Calculated properties

1. ordered Cs1.5Na1.5P in R-3m, No. 166: SCAN (remark: doubtful: it includes the strain energy of another functional's geometry) E_f -0.35 eV atom⁻¹
2. SrLa2TiO6 in R-3, No. 148: WC E_f -3.38 eV atom⁻¹
3. Lu3BiO3 in C2/m, No. 12: HSE06 hybrid DFT E_f -2.87 eV atom⁻¹
4. ordered Mg0.5Zn0.5Zr in P4/mmm, No. 123: r2SCAN meta-GGA E_f -0.08 eV atom⁻¹
5. MoSeTe in R3m, No. 160: rev-vdW-DF2 E_f -0.45 eV atom⁻¹
6. RuNi2Si3 in P4/mmm, No. 123: HSE06 hybrid DFT E_f -0.47 eV atom⁻¹
7. Zr2PdSi2 in Immm, No. 71: AM05 E_f -1.04 eV atom⁻¹
8. Li2AgBiBr6 in R3, No. 146: DFT (PBEsol) E_f -1.09 eV atom⁻¹
9. Nb4WCN4 in P-6m2: DFT (PBEsol) E_f -0.95 eV atom⁻¹
10. Hg7Se5Te2 in R-3m, No. 166: PET-MAD-S 1.6 (machine-learned potential) E_f -0.09 eV atom⁻¹
11. InPCl6 in P312: rVV10 E_f -0.95 eV atom⁻¹
12. HfReSi in P-62m, No. 189: HSE06 hybrid DFT (remark: doubtful: it includes the strain energy of another functional's geometry) E_f -0.90 eV atom⁻¹
13. ordered Cd0.25Mg0.75O in R-3m, No. 166: r2SCAN meta-GGA E_f -2.50 eV atom⁻¹
14. AgRhS2 in R-3m, No. 166: DFT (PBEsol) E_f -0.39 eV atom⁻¹
15. PI3 in P-1, No. 2: HSE06+D3(BJ) (remark: doubtful: it includes the strain energy of another functional's geometry) E_f -0.35 eV atom⁻¹; vs lab value: PI3 (P63): formation enthalpy = -10.9 kcal/mol (298 K, relative to white phosphorus)
16. Mg2CdZn2Te5 in I-4m2, No. 119: MS-PBEl E_f -0.63 eV atom⁻¹
17. Ca4PbTe5 in I4/mmm, No. 139: HSE06 hybrid DFT E_f -1.57 eV atom⁻¹
18. PbCd2ZnSe4 in Pm, No. 6: HSE06 hybrid DFT E_f -0.65 eV atom⁻¹
19. Zr2NbVN4 in P3m1, No. 156: vdW-DF (remark: doubtful: it includes the strain energy of another functional's geometry) E_f -1.47 eV atom⁻¹
20. RhAl3 in Pm-3n, No. 223: PET-OMat-S (machine-learned potential) E_f -0.60 eV atom⁻¹
21. ScSbO4 in P2/c, No. 13: DFT-LDA (remark: doubtful: it includes the strain energy of another functional's geometry) E_f -2.74 eV atom⁻¹
22. YPd6Si in P4/mmm, No. 123: MACE-MPA-0 (machine-learned potential) E_f -0.64 eV atom⁻¹
23. Sn2Cd3SSe4 in Imm2, No. 44: PET-OMat-S (machine-learned potential) E_f -0.50 eV atom⁻¹
24. Pb2Si5C in Cmm2, No. 35: PET-OMat-S (machine-learned potential) E_f 0.52 eV atom⁻¹
25. SrMg2AsBi in P3m1, No. 156: DFT-LDA (remark: doubtful: it includes the strain energy of another functional's geometry) E_f -0.79 eV atom⁻¹
26. CsKScInCl6 in R3: DFT-LDA E_f -2.00 eV atom⁻¹
27. In2Ga2AsSb3 in Pmm2, No. 25: rev-vdW-DF2 E_f -0.11 eV atom⁻¹
28. 2H delafossite AgAlO2: r2SCAN meta-GGA E_f -2.23 eV atom⁻¹
29. In5P3Sb2 in R3m: optB86b-vdW (remark: doubtful: it includes the strain energy of another functional's geometry) E_f -0.08 eV atom⁻¹
30. Cu4GaAl3 in P4/mmm: MACE-MPA-0 (machine-learned potential) E_f -0.11 eV atom⁻¹
31. In2Al3As3Sb2 in Imm2, No. 44: PET-OMat-S (machine-learned potential) E_f -0.25 eV atom⁻¹
32. K2NaH2F in Cm: SevenNet-0 (machine-learned potential) E_f -0.99 eV atom⁻¹